DFT results

| Crystal | Space group | Method | D(E) averaged from about 0.2 eV below to about 0.2 eV above E_F [states/eV per atom] | Spin polarisation of the electronic states near the Fermi level [%] | Polycrystalline shear modulus in the Voigt-Reuss-Hill approximation [GPa] | Modulus of elasticity (Hill average) [GPa] | Elastic modulus C11 [GPa] | Elastic modulus C12 [GPa] |
|---|---|---|---|---|---|---|---|---|
| Au₂ReTi₃ | P4/mmm | DFT-PBEsol | 0.820 | 10.93 | 65.36 | 174.7 | 274.8 | 132.0 |